Computed values

WTe2 (tungsten telluride) [R3m], under biaxial strain of +1.5% in the (0001) plane by r²SCAN+rVV10 -> unit-cell parameter a 3.602 Å, c lattice constant 21.28 Å, ρ_calc 9.149 g/cm^3, mean NN distance 2.736 Å, shortest W–neighbor distance in the first coordination shell 2.736 Å, longest W bond length in the first coordination shell 2.737 Å; vs experiment: unstrained WTe2 (Pmn21): density 9.43 g/cm³
HfZrNiS4 [Cm], -1% biaxial strain in the (001) plane by r2SCAN -> unit-cell parameter a 13.05 Å, b-axis length 3.636 Å, c lattice constant 6.287 Å, ρ_calc 5.743 g/cm^3, mean NN distance 2.350 Å, shortest Hf–neighbor distance in the first coordination shell 2.507 Å
AgHg2I5 (silver mercury iodide) [P1] by r2SCAN -> unit-cell parameter a 7.199 Å, b-axis length 7.240 Å, c lattice constant 8.001 Å, ρ_calc 5.585 g/cm^3, mean NN distance 2.743 Å, average distance from Hg to its 4 nearest neighbors 2.878 Å
TiW2SiC4 [P3m1], under biaxial strain of +1% in the (0001) plane by r2SCAN -> unit-cell parameter a 3.235 Å, c lattice constant 10.91 Å, ρ_calc 8.258 g/cm^3, mean NN distance 1.960 Å, shortest W–neighbor distance in the first coordination shell 1.966 Å, longest W bond length in the first coordination shell 2.063 Å
Al2SrTe2Se2 [Pnc2] by r2SCAN -> unit-cell parameter a 6.443 Å, b-axis length 8.195 Å, c lattice constant 8.102 Å, ρ_calc 4.307 g/cm^3, mean NN distance 2.601 Å
Co2NiZnN [P4/mmm] by r2SCAN -> unit-cell parameter a 3.730 Å, c lattice constant 3.741 Å, ρ_calc 8.166 g/cm^3, mean NN distance 2.021 Å, average distance from Co to its 2 nearest neighbors 1.865 Å
Al2GaBP4 [Pmm2], under 3 GPa pressure by r2SCAN -> unit-cell parameter a 3.633 Å, b-axis length 7.336 Å, c lattice constant 5.260 Å, ρ_calc 3.061 g/cm^3, mean NN distance 2.163 Å, shortest P–neighbor distance in the first coordination shell 1.992 Å
YSc3In2N6 [P3m1] by HSE06 -> unit-cell parameter a 3.266 Å, c lattice constant 15.87 Å, ρ_calc 6.087 g/cm^3, mean NN distance 2.289 Å, shortest Y–neighbor distance in the first coordination shell 2.350 Å, longest Y bond length in the first coordination shell 2.370 Å
KAuO2 (potassium gold oxide) [Cmcm], under biaxial strain of -1.5% in the (001) plane by r2SCAN -> unit-cell parameter a 4.168 Å, b-axis length 11.81 Å, c lattice constant 6.035 Å, ρ_calc 5.992 g/cm^3, mean NN distance 2.161 Å, shortest O–neighbor distance in the first coordination shell 2.004 Å; vs experiment: unstrained KAuO2 (Pmmm): density 7.06 g/cm³ (X-ray powder diffraction)
Li2SnO3 [Cmmm] by HSE06 -> unit-cell parameter a 4.147 Å, b-axis length 9.514 Å, c lattice constant 3.132 Å, ρ_calc 4.854 g/cm^3, mean NN distance 1.980 Å, shortest O–neighbor distance in the first coordination shell 1.936 Å; vs experiment: Li2SnO3 (β, C2/c): density 4.98 g/cm³ (single crystal, X-ray density, X-ray diffraction)
nine-layer rhombohedral RuBaO3, -2.4% strain applied along the [11-20] axis by r2SCAN -> unit-cell parameter a 5.757 Å, c lattice constant 21.65 Å, ρ_calc 7.007 g/cm^3, mean NN distance 2.149 Å, shortest Ru–neighbor distance in the first coordination shell 1.961 Å, longest Ru bond length in the first coordination shell 2.008 Å; vs experiment: unstrained RuBaO3 (9R, R-3m): a = 5.747, c = 21.602 Å
BiSbTe5 [Cm], -2% strain applied along the [010] axis by r²SCAN+D3(BJ) -> unit-cell parameter a 15.37 Å, b-axis length 4.115 Å, c lattice constant 9.297 Å, ρ_calc 6.123 g/cm^3, mean NN distance 2.923 Å, shortest Sb–neighbor distance in the first coordination shell 2.858 Å